| crystal | system | method | remark | core-level O 1s binding energy (from the vacuum level of the adsorbate-free surface, calibrated to one measured line) [eV] | core-level O 1s binding-energy shift (relative to the substrate's own line) [eV] |
|---|---|---|---|---|---|
| amorphous InGaZnO4 surface with OH at an areal density of 6.9 nm⁻² | surface O atom (bonded to Ga and In; accepting an H bond from N; 1.2 Å below the adsorbate-free surface's top heavy atom) beside reacted Sn(NMe2)4 (turned into C8H25N4Sn (with H from the slab, on Ga and O)), adsorbate coverage of 0.86 per nm² | HSE06 ΔSCF on r²SCAN+rVV10 geometries | its lab check passed, but had no case like this; one small patch, and a learned potential made the glass; the surface is metastable, as it has a lower form; other products may be lower | 534.62 | 0.08 |